First-principles data

crystal  space group  case  theory  remark  result
Ni4LaCsP4  No. 129  -  r²SCAN  -  net magnetic moment 0.00 μB/atom
Te3Se3  R-3  -  r²SCAN  -  volume 33.5 Å³/atom
Mo8BS16Cl3  No. 155  carriers: electrons, per-atom: 0.05  r²SCAN  -  superconducting temperature with 0.05 electrons per atom in r2SCAN 28.2 K; superconducting temperature by anisotropic theory with 0.05 electrons per atom in r2SCAN 27.1 K; electron-phonon coupling λ with 0.05 electrons per atom in r2SCAN 2.50; logarithmic mean energy of the phonons that couple with 0.05 electrons per atom in r2SCAN 12.0 meV
TiHfSi  No. 69  -  r²SCAN  -  volume 17.0 Å³/atom
(211) MnThB4 surface  No. 55  -  r²SCAN  -  work function 3.45 eV
MnGe2O5  No. 62  temperature: 300  Boltzmann equation in r2SCAN  -  mean width of the phonons, as a share of their frequency, in r2SCAN at 300 K 2.4 %; share of the lattice thermal conductivity that is tunnelling between modes at 300 K by the Boltzmann equation in r2SCAN 8.85 %
TiSn3O8  Pc  -  r²SCAN  -  formation energy -2.21 eV/atom
TiMnO4  No. 65  temperature: 300  r2SCAN+U  -  share of the heat-carrying phonons' scattering that is by four-phonon collisions at 300 K by the Boltzmann equation in r2SCAN+U 6.3 %; free path beyond which half of the heat is carried at 300 K by the Boltzmann equation in r2SCAN+U 41.1 nm
(02-21) NiTe surface  No. 160  without spin polarization  r²SCAN  -  surface energy 0.54 J/m2
(111) Ba3BO4F surface  No. 140  -  r²SCAN  perhaps lowered by a distortion  surface energy 0.49 J/m2
LiAgSe  R-3m  -  r2SCAN+D4  -  bulk modulus 52 GPa
LuScBr4Cl2  C2/m  temperature: 300, mass of: Lu, mass: 45.0  Boltzmann equation in r2SCAN+rVV10, with Lu's mass set to 45  -  mean lattice thermal conductivity at 300 K by the Boltzmann equation in r2SCAN, with one element's mass changed 2.71 W/(m K); lattice thermal conductivity in its best direction at 300 K by the Boltzmann equation in r2SCAN, with one element's mass changed 4.80 W/(m K); lattice thermal conductivity in its worst direction at 300 K by the Boltzmann equation in r2SCAN, with one element's mass changed 0.58 W/(m K); ratio of the best direction's lattice thermal conductivity to the worst's at 300 K by the Boltzmann equation in r2SCAN, with one element's mass changed 8.33; mean lattice thermal conductivity with one isotope of each element at 300 K by the Boltzmann equation in r2SCAN, with one element's mass changed 2.73 W/(m K); mean width of the phonons, as a share of their frequency, at 300 K by the Boltzmann equation in r2SCAN, with one element's mass changed 2.86 %
Zn2InAsSe2  Imm2  temperature: 300  r2SCAN+rVV10  -  lattice thermal conductivity along c at 300 K by the Boltzmann equation in r2SCAN 9.84 W/(m K)
Ga2BeO4  No. 62  -  r²SCAN  -  density 5.59 g/cm³; energy above competing phases 7 meV/atom; cohesive energy 5.31 eV/atom
Lu2Pb4O7  No. 45  -  an independent-particle absorption spectrum (r2SCAN, shifted to HSE06's gap)  -  calculated height of the onset of absorption above the band gap 0.17 eV; birefringence at 589 nm 0.021; refractive index at 589 nm 2.34
defect chalcopyrite CdAl2Te4  I-4  (101) surface  r2SCAN+rVV10  -  surface energy 0.57 J/m2
Au4HfSc  No. 12  -  GGA-PBEsol  -  net magnetic moment 0.00 μB/atom
Re4Os2Ir  P63/mmc  -  Meep, on r2SCAN  -  wire-grid extinction ratio at 365 nm 45.6 dB; wire-grid transmittance at 365 nm 62 %
MgZn3S4  I-42m  -  r2SCAN+rVV10  -  shear modulus 30 GPa; Young's modulus 79 GPa
CuPd4O5  Ama2  temperature: 300  Boltzmann equation in PET-MAD, on a structure that the potential relaxed and DFT didn't  -  mean lattice thermal conductivity at 300 K by the Boltzmann equation in a learned potential 33.24 W/(m K); lattice thermal conductivity in its best direction at 300 K by the Boltzmann equation in a learned potential 35.78 W/(m K); lattice thermal conductivity in its worst direction at 300 K by the Boltzmann equation in a learned potential 29.00 W/(m K); ratio of the best direction's lattice thermal conductivity to the worst's at 300 K by the Boltzmann equation in a learned potential 1.23; mean lattice thermal conductivity with one isotope of each element at 300 K by the Boltzmann equation in a learned potential 35.43 W/(m K); mean width of the phonons, as a share of their frequency, at 300 K by the Boltzmann equation in a learned potential 0.60 %
SiB4O8  No. 5  temperature: 300  r²SCAN  -  lattice thermal conductivity in its best direction at 300 K by the Boltzmann equation in r2SCAN 73.59 W/(m K); mean lattice thermal conductivity with one isotope of each element at 300 K by the Boltzmann equation in r2SCAN 56.51 W/(m K); share of the heat-carrying phonons' scattering that is by four-phonon collisions at 300 K by the Boltzmann equation in r2SCAN 5.7 %; free path beyond which half of the heat is carried at 300 K by the Boltzmann equation in r2SCAN 185.6 nm; lattice thermal conductivity along a at 300 K by the Boltzmann equation in r2SCAN 72.29 W/(m K); lattice thermal conductivity along b at 300 K by the Boltzmann equation in r2SCAN 49.75 W/(m K)
(101) LuS2 surface  No. 14  -  r2SCAN+rVV10  -  surface energy 0.89 J/m2
BeSiSe3  No. 9  bands: hse06, direction: fastest, kelvin: 300, field: 100, length: 50  ensemble Monte Carlo (on r2SCAN's valleys corrected by HSE06)  with couplings borrowed from higher states  drift velocity of electrons at 100 kV/cm 1.45 10⁷ cm/s; mean energy of electrons at 100 kV/cm 0.072 eV; mean velocity of electrons over their first 50 nm at 100 kV/cm 1.39 10⁷ cm/s; electron mobility along the field by Monte Carlo 280 cm²/(V s)
CaZnOSe  R3m  -  r2SCAN with the gap of HSE06, with independent particles  -  film's extinction coefficient k at 193 nm 1.38; film's refractive index n at 193 nm 2.28
Pd3K2Te4  No. 180  -  r²SCAN  -  lattice thermal conductivity along a at 300 K by the Boltzmann equation in r2SCAN 0.49 W/(m K); lattice thermal conductivity along b at 300 K by the Boltzmann equation in r2SCAN 0.49 W/(m K); lattice thermal conductivity along c at 300 K by the Boltzmann equation in r2SCAN 0.22 W/(m K); free path beyond which half of the heat is carried at 300 K by the Boltzmann equation in r2SCAN 7.3 nm; mean lattice thermal conductivity with one isotope of each element at 300 K by the Boltzmann equation in r2SCAN 0.40 W/(m K); share of the heat-carrying phonons' scattering that is by four-phonon collisions at 300 K by the Boltzmann equation in r2SCAN 17.0 %
TiAl2Sr2GeB2O12  No. 147  temperature: 300, mass of: Ti, mass: 178.5  Boltzmann equation in PET-MAD, on a structure that the potential relaxed and DFT didn't, with Ti's mass set to 178.5  -  share of the lattice thermal conductivity that is tunnelling between modes at 300 K by the Boltzmann equation in a learned potential, with one element's mass changed 11.39 %; share of the heat-carrying phonons' scattering that is by four-phonon collisions at 300 K by the Boltzmann equation in a learned potential, with one element's mass changed 7.7 %; free path beyond which half of the heat is carried at 300 K by the Boltzmann equation in a learned potential, with one element's mass changed 10.5 nm; lattice thermal conductivity along a at 300 K by the Boltzmann equation in a learned potential, with one element's mass changed 5.24 W/(m K); lattice thermal conductivity along b at 300 K by the Boltzmann equation in a learned potential, with one element's mass changed 5.24 W/(m K); lattice thermal conductivity along c at 300 K by the Boltzmann equation in a learned potential, with one element's mass changed 1.68 W/(m K)
Ti2B2C  No. 194  -  r²SCAN  -  density 4.67 g/cm³; energy above competing phases 16 meV/atom; cohesive energy 6.92 eV/atom; states at Fermi level 0.11 per eV per atom
Be7ZnCd2Te10  No. 25  temperature: 300  r2SCAN+rVV10  -  lattice thermal conductivity along c at 300 K by the Boltzmann equation in r2SCAN 3.27 W/(m K)
Mg3BeS4  P-43m  -  r²SCAN  -  calculated least direct gap 4.17 eV
MgBeS2  Pca21  -  r²SCAN  -  electronic permittivity by r2SCAN 4.36
YGaAlN3  Cc  -  r²SCAN  -  hydrostatic piezoelectric coefficient 1.2 pC/N; largest piezoelectric shear coefficient 15.0 pC/N; largest coupling of a shear thickness vibration 12.5 %
NaRb2SbSe2S2  No. 42  -  r2SCAN+rVV10  -  calculated least direct gap 2.04 eV